Task: estimate the transition-state theory on HSE06-D3(BJ)//r2SCAN+rVV10 result for MoCl5 adsorbed on a full inhibitor layer of dichlorodimethylsilane (bound by SiMe2Cl2 + H* → SiC2H6Cl* + HCl; 2.8 per nm²), less one molecule per cell, on a-SiO2 with an OH site density of 4.1 sites/nm² (1.45 nm² cell) (remark: not checked against measurements; one patch of a glass that a learned potential made; the slab has a lower form; with estimated vibrations).
Answer: Arrhenius activation energy of molecular desorption at 400 °C 0.71 eV, decadic logarithm of the molecular desorption rate constant in s⁻¹ at 250 °C 9.7, decadic logarithm of the molecular desorption rate constant in s⁻¹ at 400 °C 11.3 and decadic logarithm of the molecular desorption rate constant in s⁻¹ at 550 °C 12.2